crystal & space group & system & functional & average nearest-neighbor distance ⟨d$_{NN}$⟩ [angstrom] & distance between the top and bottom atomic planes of the slab [angstrom] & minimum distance between any two atoms [angstrom] \\
\hline
Ge5STe4 & Cm & (010) surface, 8.2 Å film & PBEsol & 2.675 & 6.535 & 2.428 \\